First-principles data

r2SCAN predicts that calcium metaborate-I has a one-dimensional r.m.s. amplitude of vibration of calcium atoms at 0 K of 0.049 Å, a one-dimensional r.m.s. amplitude of vibration of boron atoms at 0 K of 0.055 Å and a one-dimensional r.m.s. amplitude of vibration of oxygen atoms at 0 K of 0.061 Å.